{"formula": "SnMn₄Ti", "sg": "F4̄3m, No. 216", "case": "neutral missing titanium atom (v_Ti), 24-atom supercell, elemental reference states", "xc": "SevenNet-l3i5 (machine-learned potential)", "defect formation energy [eV]": 2.6}
{"formula": "CuCs₅As₂", "sg": "R3̄m, No. 166", "case": "barium incorporated on the cesium sublattice (Ba_Cs) (14-fold site), 1 out of 20", "xc": "DFT-HSE06", "change in volume per atom [%]": 4.155}
{"formula": "In₃Y₁₀Te₃", "sg": "P6̄2m, No. 189", "xc": "TASK", "density of states within about 0.4 eV of the Fermi level [states/eV per atom]": 0.578}
{"formula": "Ge₃SiC", "sg": "C2/m, No. 12", "case": "nitrogen incorporated on the carbon sublattice (N_C), 1 out of 6", "xc": "DFT-PBEsol", "density of states within about 0.4 eV of the Fermi level [states/eV per atom]": 0.148}
{"formula": "NiPt₂Fe₆Mn", "sg": "P4mm, No. 99", "xc": "DFT-PBEsol", "remark": "doubtful", "density of states within about 0.4 eV of the Fermi level [states/eV per atom]": 1.034, "spin polarisation near the Fermi level [%]": -22.14, "largest spin moment on one atom [μB]": 2.862}
{"formula": "W₂S₃Te", "case": "bismuth incorporated on the tungsten sublattice (Bi_W) (next to 5 S and 1 Te) in a sheet, 1 out of 12", "xc": "DFT-PBEsol", "remark": "doubtful: the moment doesn't fit the electron count, so bands are partly filled on this k-mesh", "net spin moment of the cell [μB]": 0.502, "largest spin moment on one atom [μB]": 0.087}
{"formula": "Sn₂VO₆", "sg": "C2/m, No. 12", "xc": "HISS", "theoretical band gap [eV]": 4.2}
{"formula": "(110)-oriented HoOH surface", "sg": "F4̄3m, No. 216", "case": "3.7-Å-thick slab", "xc": "PBEsol+SOC", "surface energy [J/m²]": 0.9}
{"formula": "(110)-oriented SnIn surface", "sg": "I4₁/amd, No. 141", "case": "5.1-Å-thick slab", "xc": "DFT (LDA)", "theoretical band gap [eV]": 0.0, "measured": "bulk SnIn (phase not stated): band gap 0 eV (a metal, no gap)"}
{"formula": "AgZnVO4", "sg": "I-4", "case": "(100) surface, 12.6 Å film", "xc": "DFT-HSE06", "ionization potential [eV]": 7.9}
{"formula": "CuRuSr₂O₆", "sg": "I4/m, No. 87", "xc": "DFT-r2SCAN", "remark": "doubtful: it relaxed to a cell whose proportions differ from the given one's by over 8%", "theoretical band gap [eV]": 0.0}
{"formula": "Sc₄La₂Ge₃O₂", "sg": "I4/mmm, No. 139", "case": "carbon incorporated on the oxygen sublattice (C_O), 1 out of 6", "xc": "DFT-r2SCAN", "substitution energy [eV]": 5.4}
{"formula": "Nb2In", "sg": "I4/mmm", "case": "neutral In vacancy, 27-atom cell, Nb-rich", "xc": "DFT-HSE06", "remark": "doubtful: it includes the strain energy of another functional's geometry", "defect formation energy [eV]": 3.5}
{"formula": "AlGaInSb₃", "sg": "P2, No. 3", "xc": "vdW-DF-cx", "theoretical widest gap near the Fermi level [eV]": 0.264, "theoretical gap between filled and empty levels [eV]": 0.264}
{"formula": "In₂CeLa₂", "sg": "Immm, No. 71", "xc": "PET-OMat-S (machine-learned potential)", "remark": "doubtful: it relaxed to a cell whose proportions differ from the given one's by over 8%", "energy of formation [eV per atom]": -0.3}
{"formula": "(110)-oriented TcCaF₆ surface", "sg": "Fm3̄m, No. 225", "case": "8.8-Å-thick slab", "xc": "SevenNet-l3i5 (machine-learned potential)", "surface energy [J/m²]": 0.6}
{"formula": "Ba2VN3", "sg": "Cmcm", "case": "S substituting for N (6-fold site), 1 in 18", "xc": "DFT-r2SCAN", "lattice constant a [Å]": 11.91, "lattice constant b [Å]": 6.600, "lattice constant c [Å]": 6.027, "mean distance from the doped site to its 2 nearest neighbours [Å]": 2.240, "change in volume per atom [%]": 3.523}
{"formula": "V₂Nb₃C₂N₃", "sg": "P3m1, No. 156", "xc": "PBEsol+DMFT", "largest lasting moment of a d shell in the paramagnet [μB]": 0.224, "largest instantaneous moment of a d shell [μB]": 1.737}
{"formula": "beta-cristobalite SiO₂", "sg": "I4̄2d, No. 122", "xc": "DFT (LDA)", "theoretical widest gap near the Fermi level [eV]": 5.707, "theoretical gap between filled and empty levels [eV]": 5.707, "measured": "SiO2 (phase not stated): band gap 9.0 eV (300 K)"}
{"formula": "CdHg3Te4", "sg": "R3m", "case": "(11-20) surface, 4.6 Å film", "xc": "r2SCAN+D3(BJ)-ATM", "electron affinity [eV]": 3.6}
{"formula": "(112̄0)-oriented Cr₄V₃ surface", "sg": "R3m, No. 160", "case": "8.1-Å-thick slab", "xc": "HISS", "remark": "doubtful: it includes the strain energy of another functional's geometry", "surface energy [J/m²]": 3.5}
{"formula": "AlCoFe₇Nb₃", "sg": "P3m1, No. 156", "case": "neutral missing niobium atom (v_Nb) (next to 3 Al, 3 Co, 9 Fe and 1 Nb), 36-atom supercell, elemental reference states", "xc": "DFT-PBEsol", "remark": "not the ground state", "defect formation energy [eV]": 3.5}
{"formula": "CuRu₄Ti₅", "sg": "P4/m, No. 83", "xc": "DFT-r2SCAN", "density of states within about 0.2 eV of the Fermi level [states/eV per atom]": 0.659}
{"formula": "ThRhSb", "sg": "F-43m", "case": "(110) surface, 4.7 Å film", "xc": "HSEsol", "electron affinity [eV]": 2.9}